Computed values

tetragonal Zr$_4$N$_3$ (100) surface in I4/mmm, no. 139, 4.5 Å thick film by DFT-r2SCAN → DOS within ~0.2 eV of E$_F$ 0.464 states/eV per atom
hexagonal Fe$_3$As (0001) surface in P6$_3$/mmc, no. 194, 4.2 Å thick film by r2SCAN+rVV10 → DOS within ~0.2 eV of E$_F$ 1.044 states/eV per atom, spin polarization near E$_F$ -68.50 %, maximum spin magnetic moment on a single atom 3.018 μ_B
monoclinic Pd$_8$SbTe$_2$ (100) surface in C2/m, no. 12, 21.4 Å thick film by DFT-r2SCAN → DOS within ~0.2 eV of E$_F$ 0.415 states/eV per atom
tetragonal Ga$_3$PtRu$_2$ in P4/mmm, no. 123 by DFT-HSE06 → DOS within ~0.2 eV of E$_F$ 0.239 states/eV per atom
rhombohedral AgPdMgSr (11$\bar{2}$0) surface in R3m, no. 160, 4.6 Å thick film by HISS+SOC → DOS within ~0.2 eV of E$_F$ 0.343 states/eV per atom
Zn$_2$Pd$_2$Zr, thin film exposing the (100) face, approximately 11 Å thick, indexed in the ordered unit cell, with Ni on the outermost Pd sites by DFT-HSE06 → DOS within ~0.2 eV of E$_F$ 0.563 states/eV per atom
UAs in Fm-3m, (001) surface, 11.4 Å film by r2SCAN+SOC → DOS within ~0.2 eV of E$_F$ 1.623 states/eV per atom, maximum spin magnetic moment on a single atom 2.343 μ_B, maximum absolute site-resolved orbital moment m$_{orb}$ 1.849 μ_B
orthorhombic SnCoY (100) surface in Pnma, no. 62, 7.2 Å thick film by r2SCAN+rVV10 → DOS within ~0.2 eV of E$_F$ 0.534 states/eV per atom
LaPt2SnP in P4/nmm, (110) surface, 6.7 Å film by DFT-r2SCAN (remark: doubtful) → DOS within ~0.2 eV of E$_F$ 0.453 states/eV per atom
tetragonal Pb$_2$Lu (100) surface in I4/mmm, no. 139, 11.5 Å thick film by HISS → DOS within ~0.2 eV of E$_F$ 0.696 states/eV per atom
orthorhombic Pt$_2$Ta (110) surface in Immm, no. 71, 11.4 Å thick film by DFT-PBEsol → DOS within ~0.2 eV of E$_F$ 0.497 states/eV per atom
Ba4PtAg2 in C2/m, (110) surface, 9.0 Å film by r2SCAN+D3(BJ)-ATM → DOS within ~0.2 eV of E$_F$ 0.734 states/eV per atom
Sc2NiGa, (110) film, about 9 Å thick (on the ordered crystal's own axes), with Co for the outermost Ni by HISS → DOS within ~0.2 eV of E$_F$ 0.606 states/eV per atom
monoclinic Ga$_2$In$_2$La$_3$ (010) surface in C2/m, no. 12, 8.3 Å thick film by DFT-HSE06 → DOS within ~0.2 eV of E$_F$ 0.657 states/eV per atom
tetragonal Zn$_3$La$_2$Ba (110) surface in P4/mmm, no. 123, 10.7 Å thick film by optPBE-vdW (remark: doubtful) → DOS within ~0.2 eV of E$_F$ 0.934 states/eV per atom
monoclinic CuNi$_2$ (001) surface in C2/c, no. 15, 10.1 Å thick film by DFT-PBEsol → DOS within ~0.2 eV of E$_F$ 1.661 states/eV per atom, spin polarization near E$_F$ -74.74 %, maximum spin magnetic moment on a single atom 0.563 μ_B